{"compound": "WMoO4", "space_group": "Cmmm", "system": "(010) surface, 14.0 Å film", "method": "PBEsol", "surface energy σ [J/m2]": 1.46}
{"compound": "rocksalt niobium monocarbide(001) surface", "space_group": "Fm-3m, No. 225", "system": "11.1-Å-thick slab", "experiment": "NbC (Fm-3m): mean surface energy = 2.35 J/m²", "method": "WC", "remark": "doubtful: it includes the strain energy of another functional's geometry", "surface energy σ [J/m2]": 1.69}
{"compound": "MgZn3O4", "space_group": "Cm", "system": "(010) surface, 4.9 Å film", "method": "rigid-ion Morse (force field)", "surface energy σ [J/m2]": 1.27}
{"compound": "HfScSi(11-20) surface", "space_group": "P6_3/mmc, No. 194", "system": "4.7-Å-thick slab", "method": "optB88-vdW", "remark": "doubtful: it includes the strain energy of another functional's geometry", "surface energy σ [J/m2]": 1.43}
{"compound": "Ta2NbC3", "space_group": "P-3m1", "system": "(10-10) surface, 8.2 Å film", "method": "SevenNet-0 (machine-learned potential)", "surface energy σ [J/m2]": 3.12}
{"compound": "HfWC", "space_group": "P3m1", "system": "(11-20) surface, 4.6 Å film", "method": "PBEsol", "surface energy σ [J/m2]": 3.14}
{"compound": "ordered CdSe0.5Te0.5(100) surface", "space_group": "Pmn2_1, No. 31", "system": "8.9-Å-thick slab", "method": "PBEsol", "surface energy σ [J/m2]": 0.24}
{"compound": "M'-yttrium tantalate(010) surface", "space_group": "P2/c, No. 13", "system": "11.1-Å-thick slab", "method": "PBE", "surface energy σ [J/m2]": 0.58}